We ran r²SCAN+rVV10 on an unsupported 6-cation-layer slab model of the (112̄0) surface of α-Al₂O₃ (corundum, R3̄c) (indexed on a 4.8 × 4.8 × 13.0 Å cell, with 4 HF taken up on each face per 36 Å² cell) (remark: not checked against measurements) and found that its surface stress component parallel to the 5.12 Å lattice vector (positive = tensile) is -1.88 N/m, its surface stress f_⊥ (perpendicular to the 5.12 Å cell edge, positive for tension) is -0.49 N/m and its absolute off-diagonal component of the surface stress tensor, with one axis along the 5.12 Å cell edge is 0.23 N/m.